First-principles data

When W on Co's site in hcp Co (P63/mmc) is calculated with DFT-PBEsol, the local moment on the solute is -0.5 μB and the change in the total moment from the defect is -6.0 μB.

When Zr at a substitutional site (ZrNi) in fcc nickel is calculated with DFT-PBEsol, the local moment on the solute is -0.1 μB and the change in the total moment from the defect is -4.4 μB.